Computed values

crystal & space group & case & functional & remark & result \\
\hline
triclinic Zr5YO12 & #1 & (10-1) surface & r2SCAN & may be polar & surface energy 1.2 J/m² \\
TlBiF4 & P21/m & - & PBE0 & - & volume 17 Å³ per atom \\
KNaSe & Pnma & (100) surface & r2SCAN+rVV10 & - & ionization energy 3.0 eV \\
chalcopyrite zinc silicon arsenide & #122 & - & r2SCAN+rVV10 & - & largest acousto-optic figure of merit for longitudinal sound 43.10 10⁻¹⁵ s³/kg; largest Brillouin figure n⁷p²/ρv 183.2 10⁻⁹ m² s/kg; change of the mean refractive index with pressure -12.59 10⁻³ per GPa; largest stress-optic coefficient 29.9 per TPa \\
monoclinic V3Ba2O9 & #4 & - & r2SCAN+U & - & density 4.54 g/cm³; energy above competing phases -1 meV/atom \\
GaTi2C MAX phase & - & - & r2SCAN, from the Fermi surface & - & mean plasma frequency 3.88 eV \\
ZrTi3Ge2 & I4mm & - & r2SCAN & - & density 6.06 g/cm³; energy above competing phases 34 meV/atom; cohesive energy 5.30 eV/atom; states at Fermi level 0.55 per eV per atom \\
monoclinic Zn3Te2Se & #9 & - & HSE06 & - & calculated least direct gap 2.16 eV \\
Pd4Cu3 & C2/m & (31-1) surface & r2SCAN & - & surface energy 1.5 J/m² \\
tetragonal AgInTe2 (silver indium telluride) & #122 & temperature: 300, grain: 20, mass of: Ag, mass: 197.0 & Boltzmann equation in r2SCAN, with Ag's mass set to 197 & - & mean lattice thermal conductivity in grains of 20 nm at 300 K by the Boltzmann equation in r2SCAN, with one element's mass changed 0.40 W/(m K) \\
ThGeSe & I4/mmm & - & r2SCAN & - & formation energy -1.5 eV per atom \\
cubic IrCr3N & #221 & (110) surface & r2SCAN & - & work function 3.9 eV \\